RPBE + a wind-force scattering model gives the exchange of a solute Ti atom with a neighboring Rh vacancy in elemental rhodium (Fm-3m) (d = 2.69 Å, Δ(x, y, z) = (0, 0.5, 0.5) in fractional coordinates) (remark: the same calculation in r2SCAN missed its lab check; its sign is often wrong in transition metals) an electron-wind coefficient K, the wind's effective charge times the resistivity (negative if pushed along the electron flow) (current along the jump) of 79 μΩ cm. r²SCAN + a wind-force scattering model predicts that the jump of one solute Ni atom into a neighboring Ag vacancy in Ag (Fm-3m) (2.9 Å jump with fractional vector 0, 0.5, 0.5) (remark: this method missed its lab check; rough, as its electronic state may switch along the path; not relaxed in its magnetic state) has an electron-wind coefficient K, the wind's effective charge times the resistivity (negative if pushed along the electron flow) (current along the jump) of -91 μΩ cm. r²SCAN + a wind-force scattering model predicts that a single Ca self-diffusion hop by the vacancy mechanism in calcium monosilicide (Cmcm) (d = 3.9 Å, Δ(x, y, z) = (0, 0, -1) in fractional coordinates) (remark: this method missed its lab check; the calculated sign isn't robust) has an electron-wind coefficient K, the wind's effective charge times the resistivity (negative if pushed along the electron flow) (current along the jump) of -29 μΩ cm. r²SCAN + a wind-force scattering model predicts that the exchange of a solute Mg atom with a neighboring W vacancy in wolfram (Im-3m) (d = 2.74 Å, Δ(x, y, z) = (0.5, 0.5, 0.5) in fractional coordinates) (remark: this method missed its lab check; the calculated sign isn't robust; its sign is often wrong in transition metals) has an electron-wind coefficient K, the wind's effective charge times the resistivity (negative if pushed along the electron flow) (current along the jump) of 1 μΩ cm. RPBE + a wind-force scattering model gives the jump of one solute W atom into a neighboring Mo vacancy in Mo (Im-3m) (2.73 Å jump with fractional vector 0.5, 0.5, 0.5) (remark: the same calculation in r2SCAN missed its lab check; the scattering model may not suit this case; its sign is often wrong in transition metals) an electron-wind coefficient K, the wind's effective charge times the resistivity (negative if pushed along the electron flow) (current along the jump) of 87 μΩ cm. LAK + a wind-force scattering model predicts that the jump of one host Al atom into a neighboring Al vacancy in HfAl (Cmcm) (2.62 Å jump with fractional vector 0, 0.14, 0.5) (remark: the same calculation in r2SCAN missed its lab check; its sign is often wrong in transition metals) has an electron-wind coefficient K, the wind's effective charge times the resistivity (negative if pushed along the electron flow) (current along the jump) of -79 μΩ cm. LAK + a wind-force scattering model predicts that the exchange of a solute Pd atom with a neighboring Cu vacancy in copper (Fm-3m) (d = 2.53 Å, Δ(x, y, z) = (0, 0.5, 0.5) in fractional coordinates) (remark: the same calculation in r2SCAN missed its lab check) has an electron-wind coefficient K, the wind's effective charge times the resistivity (negative if pushed along the electron flow) (current along the jump) of -108 μΩ cm. RPBE + a wind-force scattering model gives a single Rh self-diffusion hop by the vacancy mechanism in rhodium silicide Rh2Si (Pnma) (migration path of length 2.8 Å and fractional vector [-0.18, -0.5, -0.23], initial site Rh 4c with closest neighbor Si at 2.47 Å, final site Rh 4c with closest neighbor Si at 2.39 Å) (remark: the same calculation in r2SCAN missed its lab check; its sign is often wrong in transition metals) an electron-wind coefficient K, the wind's effective charge times the resistivity (negative if pushed along the electron flow) (current along the jump) of -63 μΩ cm.